DFT results

Task: estimate the HSE06 ΔSCF on r2SCAN+rVV10 geometries result for a surface O atom (bonded to 2 Hf, and to Si of the adsorbate; 0.5 Å below the adsorbate-free surface's top heavy atom) beside intact adsorbed Si(OEt)4 on bare monoclinic HfO2(001) (coverage 0.95 per nm²) (remark: its lab check passed, but had no case like this; the surface is metastable, as it has a lower form; partly dissociated, with a bond stretched by over 18%; at best metastable, as a reacted form is lower).
Answer: O 1s binding energy (referenced to the vacuum level of the adsorbate-free surface, calibrated to one measured line) 536.37 eV and EB(O 1s) − EB(substrate O 1s) 0.33 eV

Task: estimate the HSE06 ΔSCF on r2SCAN+rVV10 geometries result for a surface O atom (bonded to Si, and to Ge of the adsorbate; 0.7 Å below the adsorbate-free surface's top heavy atom; one of 2 alike) beside the adsorbed product of the step O-H* + O-GeF3* → (O)2GeF2* + HF (earlier: GeF4 binds at O-H and loses F as HF) on amorphous SiO2 with a surface OH density of 4.1 nm⁻² (areal coverage of 0.69 per square nanometer) (remark: its lab check passed, but had no case like this; one small patch, and a learned potential made the glass; the surface is metastable, as it has a lower form; the product may have lower forms).
Answer: O 1s binding energy (referenced to the vacuum level of the adsorbate-free surface, calibrated to one measured line) 538.57 eV and EB(O 1s) − EB(substrate O 1s) 0.40 eV

Q: What does HSE06 ΔSCF on r2SCAN+rVV10 geometries give for an O atom (bonded to N, and to Si of the surface) of intact adsorbed N2O on clean β-Si3N4(0001) slab (areal coverage of 0.67 per square nanometer) (remark: its lab check passed, but had no case like this; the surface is metastable, as it has a lower form; less sure, as electrons probably drifted into a level that the hole pulls down)?
A: The O 1s binding energy (referenced to the vacuum level of the adsorbate-free surface, calibrated to one measured line) is 538.77 eV.

Task: estimate the HSE06 ΔSCF on r2SCAN+rVV10 geometries result for a surface O atom (bonded to Ga, and to Ti of the adsorbate; 0.3 Å below the adsorbate-free surface's top heavy atom; one of 2 alike) beside the adsorbed product of the step O-H* + O-Ti(OiPr)3* → (O)2Ti(OiPr)2* + iPrOH (earlier: Ti(OiPr)4 binds at O-H and loses OiPr as iPrOH) on amorphous InGaZnO4 with a surface OH density of 6.9 nm⁻² (areal coverage of 0.86 per square nanometer) (remark: its lab check passed, but had no case like this; one small patch, and a learned potential made the glass; the surface is metastable, as it has a lower form; the product may have lower forms).
Answer: O 1s binding energy (referenced to the vacuum level of the adsorbate-free surface, calibrated to one measured line) 535.12 eV and EB(O 1s) − EB(substrate O 1s) 0.58 eV

Task: estimate the r2SCAN ΔSCF on r2SCAN+rVV10 geometries result for a surface O atom (bonded to H and 2 Al, and to Zr of the adsorbate; donating an H bond to O; 1.2 Å below the adsorbate-free surface's top heavy atom) beside intact adsorbed Zr(NEtMe)4 on amorphous Al2O3 with a surface OH density of 7.2 nm⁻² (areal coverage of 0.45 per square nanometer) (remark: its lab check passed, but had no case like this; one small patch, and a learned potential made the glass; the surface is metastable, as it has a lower form; at best metastable, as a reacted form is lower; a bond of the surface opens).
Answer: O 1s binding energy (referenced to the vacuum level of the adsorbate-free surface, calibrated to one measured line) 537.24 eV, EB(O 1s) − EB(substrate O 1s) 1.21 eV, O 1s XPS shift due to initial-state effects, measured from the substrate's own peak 1.10 eV and screening component of the substrate-referenced oxygen 1s binding-energy shift 0.11 eV

Task: estimate the HSE06 ΔSCF on r2SCAN+rVV10 geometries result for an O atom (bonded to Mo) of intact adsorbed MoO2Cl2 on hydroxylated hexagonal La2O3(0001), with 10.0 OH per nm² (coverage 0.83 per nm²) (remark: its lab check passed, but had no case like this; one of several forms of this termination; the surface is metastable, as it has a lower form; partly dissociated, with a bond stretched by over 18%; a bond of the surface opens; a little less sure, as it converged slowly).
Answer: O 1s binding energy (referenced to the vacuum level of the adsorbate-free surface, calibrated to one measured line) 534.36 eV

Q: What does PBEsol ΔSCF on r2SCAN+rVV10 geometries give for a surface O atom (bonded to 3 Zn, and to In of the adsorbate; level with the adsorbate-free surface's top heavy atom) beside the adsorbed product of the step O-H* + InMe2(dmp) → O-InMe(dmp)* + CH4 (dmp = 3-dimethylaminopropyl) on hydroxylated wurtzite ZnO(0001), with 5.6 bridging OH per nm² (coverage 0.92 per nm²) (remark: its lab check passed, but had no case like this; the slab has an unscreened polarization field; the slab's own field lowers the top's lines by roughly 0.2 eV against the substrate's; the product may have lower forms)?
A: The O 1s binding energy (referenced to the vacuum level of the adsorbate-free surface, calibrated to one measured line) is 532.65 eV and the EB(O 1s) − EB(substrate O 1s) is -0.88 eV.

Task: estimate the HSE06 ΔSCF on r2SCAN+rVV10 geometries result for an O atom (in CH3O3S; bonded to S, and to Ti of the surface; one of 2 alike) of the adsorbed product of the step OH* + MeSO3H → O3SMe* + H2O on anatase TiO2(001) hydroxylated to 4.7 terminal OH groups/nm² (areal coverage of 0.78 per square nanometer) (remark: its lab check passed, but had no case like this; the real surface's full reconstruction is left out; the product may have lower forms).
Answer: O 1s binding energy (referenced to the vacuum level of the adsorbate-free surface, calibrated to one measured line) 537.92 eV and EB(O 1s) − EB(substrate O 1s) 2.16 eV

Task: estimate the HSE06 ΔSCF on r2SCAN+rVV10 geometries result for an O atom (bonded to Mo; accepting 2 H bonds from O; one of 2 alike) of intact adsorbed MoO2Cl2 on (0001) face of AlN with three quarters of its outermost aluminum atoms bound to OH and the remainder to H2O (areal coverage of 1.00 per square nanometer) (remark: its lab check passed, but had no case like this; the slab has an unscreened polarization field; the surface is metastable, as it has a lower form; the slab's own field lowers the top's lines by roughly 0.55 eV against the substrate's; less sure, as electrons probably drifted into a level that the hole pulls down).
Answer: O 1s binding energy (referenced to the vacuum level of the adsorbate-free surface, calibrated to one measured line) 536.40 eV

Task: estimate the r2SCAN ΔSCF result for an O atom (bonded to 2 Hf at 2.05 to 2.17 Å and 2 W at 2.08 to 2.34 Å; 2.4 Å from the defect's centre; 1.8 Å into the monoclinic HfO2(010) from the electrode's outer plane) at interstitial H (1.3 Å outside the electrode's outer plane) in a stack of monoclinic HfO2(010) film with W(110) top and bottom electrodes and 5.6 × 10¹⁴ cm⁻² of extra oxygen (remark: atoms' shifts narrowly missed their lab check; one small model of the interface; the oxide's binding energies are probably too high).
Answer: O 1s XPS peak position in binding energy (EF = 0, calibrated to one measured peak) 531.06 eV

Q: What does RPBE ΔSCF on r2SCAN+rVV10 geometries give for an O atom (in C6H5CoO; bonded to C) of the adsorbed product of the step CoCp(CO)2 → Co(C5H5)(CO)* + CO* on uncovered (111) face of copper (areal coverage of 1.14 per square nanometer) (remark: its lab check passed, but had no case like this; not fully relaxed in its magnetic state; the product may have lower forms)?
A: The BE(O 1s) relative to the Fermi edge with single-line experimental calibration is 531.53 eV.

Q: What does PBEsol ΔSCF on r2SCAN+rVV10 geometries give for an O atom (in O2; bonded to O, and to Pt of the surface) of reacted O3 (split into O2 (on Pt) and O (on Pt)) on uncovered (111) face of platinum (areal coverage of 0.94 per square nanometer) (remark: other products may be lower)?
A: The BE(O 1s) relative to the Fermi edge with single-line experimental calibration is 530.84 eV.

Q: What does PBEsol ΔSCF on r2SCAN+rVV10 geometries give for an O atom (in CH3O; bonded to C, and to 2 In of the surface) of the adsorbed product of the step OH* + MeOH → OMe* + H2O on hydroxylated (111) surface of bixbyite-type In2O3 with a bridging OH coverage of 3.4 nm⁻² (areal coverage of 0.56 per square nanometer) (remark: the product may have lower forms)?
A: The O 1s binding energy (referenced to the vacuum level of the adsorbate-free surface, calibrated to one measured line) is 535.17 eV and the EB(O 1s) − EB(substrate O 1s) is 1.11 eV.

Q: What does r2SCAN ΔSCF give for an O atom (bonded to 2 Hf at 1.99 to 2.21 Å and 2 Zr at 2.12 to 2.65 Å; 2.7 Å from the defect's centre; 4.0 Å into the orthorhombic Hf0.5Zr0.5O2 from the electrode's outer plane that the polarization points towards) at H on O's site (1.9 Å into the orthorhombic Hf0.5Zr0.5O2 from the electrode's outer plane that the polarization points towards) in a stack of TiN(111)/orthorhombic Hf0.5Zr0.5O2/TiN(111) stack with 5.6 additional O atoms per nm² (remark: atoms' shifts narrowly missed their lab check; one small model of the interface; the oxide has a head-to-head domain wall; the oxide's binding energies are probably too high)?
A: The O 1s XPS peak position in binding energy (EF = 0, calibrated to one measured peak) is 531.27 eV.

Q: What does PBEsol ΔSCF on r2SCAN+rVV10 geometries give for an O atom (in C3CoNO4; bonded to C; O-C 1.13 Å) of reacted Co(CO)3(NO) (split into C2CoNO3 (on Ir) and CO (on Ir and O)) on Ir(111)-(2×2) with 0.25 ML of O in fcc sites (areal coverage of 0.98 per square nanometer) (remark: its lab check passed, but had no case like this; other products may be lower; a charge-transfer final state, so the main line may lie higher)?
A: The BE(O 1s) relative to the Fermi edge with single-line experimental calibration is 532.81 eV.

Q: What does PBEsol ΔSCF on r2SCAN+rVV10 geometries give for an O atom (bonded to C; O-C 1.19 Å; one of 2 alike) of intact adsorbed dicobalt hexacarbonyl tert-butylacetylene on bare NiSi(010), in the setting Pnma, whose b is the shortest axis (coverage 0.44 per nm²) (remark: its lab check passed, but had no case like this; the thin slab distorts; the surface is metastable, as it has a lower form; partly dissociated, with a bond stretched by over 18%; a bond of the surface opens)?
A: The BE(O 1s) relative to the Fermi edge with single-line experimental calibration is 530.88 eV.

Q: What does PBEsol ΔSCF on r2SCAN geometries give for an O atom (bonded to 2 Hf at 1.90 to 1.97 Å with an angle of 132°; 2.3 Å from the defect's centre; 2.3 Å into the amorphous HfO2 from the electrode's outer plane) at a Ti vacancy (in the electrode's outer plane) in a stack of TiN(001)/amorphous HfO2/TiN(001) (remark: atoms' shifts narrowly missed their lab check; one small model of the interface; the stack has a lower, rebuilt form; the oxide's binding energies are probably too high)?
A: The O 1s XPS peak position in binding energy (EF = 0, calibrated to one measured peak) is 530.08 eV.

Task: estimate the PBEsol ΔSCF on r2SCAN+rVV10 geometries result for an O atom (in O3Ru; bonded to Ru) of reacted RuO4 (split into O2Ru (on Ge and Si), O (on Si) and O (on Ge and Si)) on Si0.5Ge0.5(100), with OH on each dimer's Si and H on its Ge, on alternate sides of the row (coverage 0.82 per nm²) (remark: its lab check passed, but had no case like this; one random arrangement of the alloy; other products may be lower; less sure, as electrons probably drifted into a level that the hole pulls down).
Answer: O 1s binding energy (referenced to the vacuum level of the adsorbate-free surface, calibrated to one measured line) 534.87 eV

Q: What does PBEsol ΔSCF on r2SCAN+rVV10 geometries give for an O atom (bonded to C and Si, and to Ti of the surface; O-C 1.41 Å, O-Si 1.83 Å, O-surface Ti 2.07 Å; one of 2 alike) of intact adsorbed Si(nPr)(OMe)3 on clean TiN(100) surface (areal coverage of 0.56 per square nanometer) (remark: its lab check passed, but had no case like this; the hole is probably overscreened in this small cell)?
A: The BE(O 1s) relative to the Fermi edge with single-line experimental calibration is 532.72 eV.

Task: estimate the r2SCAN ΔSCF on r2SCAN+rVV10 geometries result for a surface O atom (bonded to H, and to Si of the adsorbate; donating an H bond to O; 0.6 Å above the adsorbate-free surface's top heavy atom) beside reacted SiCl2 (turned into Cl2HOSi (with OH from the slab, on Si)) on Si(100)(2×1) with 0.5 ML OH and 0.5 ML H paired on each dimer, with OH confined to one side of the row (areal coverage of 0.85 per square nanometer) (remark: its lab check passed, but had no case like this; the surface is metastable, as it has a lower form; other products may be lower).
Answer: O 1s binding energy (referenced to the vacuum level of the adsorbate-free surface, calibrated to one measured line) 536.50 eV

Task: estimate the r2SCAN ΔSCF on r2SCAN+rVV10 geometries result for an O atom (bonded to C and Ru) of intact adsorbed Ru(acac)3 on uncovered (110) face of molybdenum (areal coverage of 0.65 per square nanometer) (remark: its lab check passed, but had no case like this; partly dissociated, with a bond stretched by over 18%; at best metastable, as a reacted form is lower; a charge-transfer final state, so the main line may lie higher).
Answer: BE(O 1s) relative to the Fermi edge with single-line experimental calibration 531.46 eV

Q: What does HSE06 ΔSCF on r2SCAN+rVV10 geometries give for a surface O atom (bonded to 3 Zr, and to O of the adsorbate; 0.6 Å below the adsorbate-free surface's top heavy atom) beside adsorbed atomic O on clean (-111)-oriented monoclinic ZrO2 surface (areal coverage of 0.75 per square nanometer) (remark: its lab check passed, but had no case like this; less sure, as electrons probably drifted into a level that the hole pulls down)?
A: The O 1s binding energy (referenced to the vacuum level of the adsorbate-free surface, calibrated to one measured line) is 537.67 eV and the EB(O 1s) − EB(substrate O 1s) is 2.50 eV.